{"formula": "α-cristobalite SiO2(101) with 2.4 OSiMe3 and 2.4 OH per nm²", "case": "band of the bend of OH bonded to Si (mixed with the Si-O stretch of OH bonded to Si; motion of the slab's own bonds; one mode per cell) at the reacting site before the step O-H* + SiMe3(NMe2) → O-SiMe3* + HNMe2, 1.6 nm² cell", "xc": "r²SCAN+rVV10", "remark": "such values missed their lab check in r2SCAN+rVV10; one of several forms of this termination; less sure, as it couples to atoms that were held", "harmonic frequency [cm-1]": 861}